First-principles data

| crystal | space group | method | result | measured |
|---|---|---|---|---|
| CaSO4 | Cmce | DFT (r2SCAN) | density 3.02 g/cm³; energy above competing phases 10 meV/atom; cohesive energy 5.12 eV/atom | CaSO4 (Cmcm): density 2.96 g/cm³ (anhydrous), cohesive energy 2887.8 kJ/mol (298 K, standard enthalpy of atomisation) |
| SnSbAs2 | R3m | DFT (r2SCAN) | density 6.27 g/cm³; energy above competing phases 48 meV/atom; cohesive energy 2.88 eV/atom; states at Fermi level 0.39 per eV per atom | - |
| TiVF6 | R-3 | r2SCAN+U | density 3.19 g/cm³; energy above competing phases -9 meV/atom | - |
| La4Pb3 | I-43d | DFT (PBE) | density 7.96 g/cm³; energy above competing phases -18 meV/atom; cohesive energy 4.31 eV/atom; states at Fermi level 0.10 per eV per atom | - |
| Ba2FeN3 | Cmce | DFT (r2SCAN) | density 5.77 g/cm³; energy above competing phases 29 meV/atom; cohesive energy 4.48 eV/atom; states at Fermi level 0.10 per eV per atom | - |
| Na2MnF5 | P-1 | r2SCAN+U+rVV10 | density 3.24 g/cm³; energy above competing phases 32 meV/atom | - |
| clinopyroxene NaFeGe2O6 | - | r2SCAN+U | density 4.51 g/cm³ | - |
| ullmannite-type BiIrS | - | DFT (r2SCAN) | density 12.16 g/cm³; energy above competing phases -31 meV/atom; cohesive energy 4.46 eV/atom | density 12.41 g/cm³ (pyrite type, 298 K, ordered, X-ray density) |
| Mn4Rh5Ge | R-3m | r2SCAN+rVV10 | density 9.74 g/cm³; energy above competing phases -8 meV/atom; cohesive energy 5.23 eV/atom; states at Fermi level 0.32 per eV per atom | - |
| Cs2HgPdCl6 | I4/mmm | r2SCAN+rVV10 | density 4.52 g/cm³; energy above competing phases -12 meV/atom; cohesive energy 2.94 eV/atom | - |
| Ni3Sb2S2 | R-3m | r2SCAN+rVV10 | density 6.94 g/cm³; energy above competing phases 92 meV/atom; cohesive energy 4.07 eV/atom; states at Fermi level 0.41 per eV per atom | - |
| FeNiSb2 | P-3m1 | r2SCAN+rVV10 | density 8.32 g/cm³; energy above competing phases 96 meV/atom; cohesive energy 3.92 eV/atom; states at Fermi level 0.62 per eV per atom | - |
| NaSbO2 | Pca21 | DFT (PBE) | density 3.52 g/cm³; energy above competing phases -15 meV/atom; cohesive energy 3.99 eV/atom | - |
| NaCl-type YSb | - | hybrid DFT (HSE06) | density 5.89 g/cm³ | density 5.97 g/cm³ (cubic) |
| NaZr2S4 | R-3m | r2SCAN+rVV10 | density 3.79 g/cm³; energy above competing phases 22 meV/atom; cohesive energy 5.41 eV/atom; states at Fermi level 0.41 per eV per atom | - |
| Cs3CoI5 | P63 | DFT (PBE) | density 3.74 g/cm³; energy above competing phases 10 meV/atom; cohesive energy 2.61 eV/atom | - |
| Li4UO5 | I4/m | DFT (PBEsol) | density 5.83 g/cm³ | - |
| NaTlS2 | I-42d | DFT (r2SCAN) | density 4.34 g/cm³; energy above competing phases -4 meV/atom; cohesive energy 2.96 eV/atom | - |
| WRe3OsAl5 | P4mm | DFT (r2SCAN) | density 12.47 g/cm³; energy above competing phases 36 meV/atom; cohesive energy 6.04 eV/atom; states at Fermi level 0.28 per eV per atom | - |
| YOs2Ga3 | Cmmm | DFT (r2SCAN) | density 11.02 g/cm³; energy above competing phases 173 meV/atom; cohesive energy 5.09 eV/atom; states at Fermi level 0.52 per eV per atom | - |
| CrTaO4 | I4_1md | DFT (PBE) | density 7.42 g/cm³; energy above competing phases 6 meV/atom; cohesive energy 6.60 eV/atom | - |
| KHfH5 | P4/n | DFT (PBE) | density 4.89 g/cm³; energy above competing phases -69 meV/atom; cohesive energy 2.99 eV/atom | - |
| NaSmO2 | I4_1/amd | DFT (r2SCAN) | density 5.81 g/cm³; energy above competing phases -108 meV/atom | - |
| CoAlVO5 | C2/c | r2SCAN+U | density 4.02 g/cm³ | - |